1. SiO2(101) surface (α-cristobalite) bearing 4.9 OH/nm² as single silanols, reaction O-GaMe2* + NH3 → O-GaMe(NH2)* + CH4 (co-reactant's ligand exchange; following O-H* + GaMe3 → O-GaMe2* + CH4; the grafted Ga is bonded to one O and one OH of the surface), A = 1.63 nm² per surface cell: r2SCAN+rVV10 lower bound on ν‡ (imaginary mode, absolute value) 694 cm^-1
2. Si(111):H (1 H per top Si), etch step (*Si)GeI3 → *SiI + GeI2(g) (GeI2 leaving), simulation cell of 1.15 nm²: r2SCAN+rVV10 (remark: so low a frequency is only rough) lower bound for the imaginary wavenumber at the transition state 77 cm^-1
3. Si0.5Ge0.5(100) surface with OH on the Si atom and H on the Ge atom of every dimer, on alternating sides of the dimer row, etch step (*Ge)2(*GeH)Si(OH) + HCl(g) → (*Ge)2(*GeH)SiCl + H2O(g) (HCl replacing OH), central Si with r(Si–O) = 1.66 Å and r(Si–Ge) = 2.39, 2.39, 2.46 Å before reaction, scissile bond 1.66 Å, A_cell = 1.22 nm²: r2SCAN+rVV10 (remark: one random arrangement of the alloy; so low a frequency is only rough) lower bound for the imaginary wavenumber at the transition state 105 cm^-1
4. (100) germanium with a 2×1 dimer reconstruction and every dimer atom singly H-terminated, etch step (*Ge)2(*GeH)GeH + HF(g) + NH3(g) → (*Ge)2(*GeH)GeF + H2(g) + NH3(g) (HF replacing H, with NH3 as the proton's relay), simulation cell of 1.28 nm²: r2SCAN+rVV10 lower bound for the imaginary wavenumber at the transition state 660 cm^-1
5. a-Si3N4 with 4.3 F/nm² and 4.3 NH/nm², reaction RuO4 → RuO3* + O* (with further changes of bonds, opening one of the surface's Si-N bonds), A = 1.16 nm² per cell: r2SCAN+rVV10 (remark: an unconfirmed saddle; one patch of a glass that a learned potential made; the slab has a lower form) lower limit on the imaginary-mode wavenumber at the TS 37 cm^-1
6. (10-10) face of AlN with one F adsorbed on each topmost Al site and one H on each topmost N site, etch step *Al + *NH + HCl(g) + H2O(g) → *Al-Cl + *NH-H + H2O(g) (HCl splitting its H-Cl bond over Al and NH, with H2O as the proton's relay), simulation cell of 0.93 nm²: r2SCAN+rVV10 (remark: so low a frequency is only rough) lower bound for the imaginary wavenumber at the transition state 84 cm^-1
7. bare amorphous InGaZnO4, etch step *GaBr2 + HBr(g) → *GaBr2-Br + H (on 1 Br) (HBr splitting its H-Br bond; once the site has reacted with 2 HBr), at a site with one Ga that starts bonded to O at 1.86, O at 1.96, O at 2.01, O at 2.03 and Br at 2.36 Å, 1.16 nm² cell: r2SCAN+rVV10 (remark: one patch of a glass that a learned potential made; the path only exchanges a proton, and ends with the molecule whole; the reference surface relaxed to a lower form; the site starts with other ligands than the equation's; so low a frequency is only rough) lower bound for the imaginary wavenumber at the transition state 29 cm^-1